Experimentally, unstrained LiI (Fm-3m) has a band gap of 5.9 eV.
Q: What does DFT-r2SCAN give for LiI in P-3m1 (-1% uniaxial strain along [1-100])?
A: The calculated Eg (direct) is 4.915 eV.

Task: estimate the DFT-PBEsol result for tetragonal SrC2 in I4/mmm (+2.4% biaxial strain in the (110) plane, other dimensions held).
Answer: calculated Eg (direct) 2.280 eV

Task: estimate the M11 result for ordered Sr₀.₅Ca₀.₅Te in P4/mmm, no. 123.
Answer: calculated Eg (direct) 6.752 eV

As measured, unstrained ZnMoO4 (wolframite, P2/c) has a band gap of 3.22 eV.
Q: What does DFT-r2SCAN give for ZnMoO₄ in P2₁/c, no. 14 (-1.5% biaxial strain in the (001) plane, other dimensions held)?
A: The calculated Eg (direct) is 4.627 eV.

Task: estimate the rVV10 result for ordered CdS₀.₂Te₀.₈ in R3m, no. 160 (-0.8% uniaxial strain along [1-100]) (remark: doubtful: the gap is so narrow that the bands may be crossed or inverted).
Answer: calculated Eg (direct) 0.061 eV

Task: estimate the GW (G0W0@r2SCAN) result for B₃As₂Sb in P3m1, no. 156 (-2.25% biaxial strain in the (10-10) plane).
Answer: calculated Eg (direct) 2.212 eV

When unstrained WSe2 (2H, P63/mmc) is measured, the smallest direct gap is 1.73 eV.
Q: What does DD-RSH-CAM+SOC give for 2H-WSe2 in P63/mmc (+2.25% shear strain between [1-100] and [11-20])?
A: The calculated Eg (direct) is 1.782 eV.

Q: What does DFT-HSE06 give for Cu2ZnSnS4 in I-4?
A: The calculated Eg (direct) is 1.310 eV.